DFT results

Ga2InSb3 in I-4m2, #119, +2.4% biaxial strain in the (100) plane
functional: PET-OMAD-S+D3(BJ) (machine-learned potential)
remark: without LO-TO splitting
top optical phonon: 210 cm⁻¹

Ge4PbSn in C2, #5
functional: SevenNet-l3i5 (machine-learned potential)
remark: without LO-TO splitting
top optical phonon: 190 cm⁻¹

zinc-blende FeN in F-43m, +1.5% biaxial strain in the (001) plane, other dimensions held
functional: GGA-PBE
remark: without LO-TO splitting
top optical phonon: 604 cm⁻¹

HfSiSe4 in P-4m2
functional: GGA-PBE
remark: without LO-TO splitting
top optical phonon: 247 cm⁻¹